Calculated properties

* an O vacancy with added N near the interface of amorphous ZrO2 on amorphous Al2O3, 0.1 Å into the amorphous Al2O3 from interface 1: TASK (remark: one site in one model; a metastable level in HSE06; the same calculation in HSE06 missed its lab check) transition level above valence band of amorphous ZrO2 (+2/+1) 1.10 eV, transition level above valence band of amorphous ZrO2 (+1/0) 1.36 eV